- Mg8ScPt6 [R-3], (11-20)-oriented surface, 7.7 Å film: rMS-RPBEl (remark: doubtful: it includes the strain energy of another functional's geometry) surface energy γ 1.35 J/m²
- TiTaNiAu [P4mm], (110)-oriented surface, 9.0 Å film: HSE06 (remark: doubtful: it includes the strain energy of another functional's geometry) surface energy γ 2.17 J/m²
- GeSeTe [C2/m], sheet, 1 layer: rVV10 electron work function 4.99 eV
- K4Cu2SbBi [Amm2]: PET-OMAD-S (machine-learned potential) G_Hill 9.10 GPa, polycrystalline Young's modulus (Hill) 23.25 GPa, Poisson's ratio (Voigt–Reuss–Hill average) 0.278, longitudinal acoustic velocity (polycrystalline average) 2.731 km/s, transverse elastic wave velocity in the polycrystal 1.514 km/s, θD from elastic constants 157.9 K
- HfTiS4 [C2/m], sheet, 4 layers: HSE06+D3 ⟨dNN⟩ 2.443 Å, vertical height h between the lowest and highest atoms 20.85 Å, average spacing between adjacent layers 5.990 Å
- BaSb3 [C2/m]: HISS electronic DOS in a window of about ±0.4 eV centered on the Fermi energy 0.071 states/eV per atom
- MgSnFeF6 [C2], neutral V_F (site 1 of 3), 27-atom cell, from the pure elements: PBEsol ΔEf 4.85 eV
- iron thioindate (FeIn2S4) [I-42m], (101)-oriented surface, 9.9 Å film: r2SCAN highest spin magnetic moment among all atomic sites 3.291 μ_B
- zinc metasilicate (ZnSiO3) [Ibam], Se_O (site 1 of 3), 1 in 24: r2SCAN mean dopant–nearest-neighbour distance 2.235 Å, volume change per atom -1.862 %
- Ag6Zn6Sn [C2/m], neutral Sn-on-Zn antisite (site 2 of 2), 26-atom cell: HISS electronic DOS in a window of about ±0.4 eV centered on the Fermi energy 0.198 states/eV per atom
- Rh3Si [I4/mcm]: MS1 (remark: doubtful: it includes the strain energy of another functional's geometry) enthalpy of formation -0.50 eV atom⁻¹
- Mg4Pt5Cu [P4/mmm], neutral Cu_Mg (site 1 of 2), 40-atom cell: PBEsol electronic DOS in a window of about ±0.4 eV centered on the Fermi energy 0.300 states/eV per atom
- RbMgSbBr6 [P312], Te substituting for Br, 16.7% Te: r2SCAN cell length c 7.835 Å, average distance from the impurity site to the 2 nearest atoms 2.962 Å, volume change per atom 4.007 %
- CmO2 [Fm-3m], Ta_Cm, 1 in 8: PBEsol (remark: doubtful) substitution energy E_sub -0.40 eV
- KTO (KTaO3) [Amm2]: optB88-vdW effective mass of electrons 0.40 m_e; vs lab value: KTaO3 (phase not stated): electron mass 0.8 m_e (n-type, slightly oxygen-deficient, from transport, transport measurements)
- AgPS4 [P-1], neutral V_S (site 2 of 4), 36-atom cell: rVV10 (remark: doubtful: the moment doesn't fit the electron count, so bands are partly filled on this k-mesh) net μ_spin per cell 0.992 μ_B, highest spin magnetic moment among all atomic sites 0.112 μ_B
- thortveitite-type Sc2Ge2O7 [C2/m], As substituting for Ge, 1 in 8: HSE06 (remark: doubtful: two programs disagree under PBEsol) substitution energy E_sub 3.25 eV
- Mo2SSe2Te, Sb_Te in a sheet, 25% Sb: N12-SX (remark: doubtful) E_vac − E_CBM 4.79 eV
- Ni10Sn3 [P63/m], In substituting for Sn, 1 in 6: LDA electronic DOS in a window of about ±0.4 eV centered on the Fermi energy 1.236 states/eV per atom
- TaRu3B [Pm-3m]: HSE06 electronic DOS in a window of about ±0.4 eV centered on the Fermi energy 0.201 states/eV per atom
- B1 indium(III) arsenide, (110)-oriented surface, 8.0 Å film: HSE06 (remark: doubtful: it includes the strain energy of another functional's geometry) surface energy γ 0.50 J/m²; vs lab value: InAs (F-43m): surface energy 0.43 J/m² (single crystal, (110) face, indentation)
- RbBi2Br7 [P-1], (110) surface, 12.7 Å film: LDA (remark: doubtful: it includes the strain energy of another functional's geometry) surface energy γ 0.38 J/m²
- Hf5SnSb2 [C2/c], Ge_Sn, 1 in 4: LDA (remark: doubtful: it includes the strain energy of another functional's geometry) substitution energy E_sub -0.95 eV
- Ga5Al3Sb8 [Amm2]: HSE06 computed max. energy gap near EF 1.199 eV, computed energy of the lowest unoccupied state relative to the highest occupied state 1.199 eV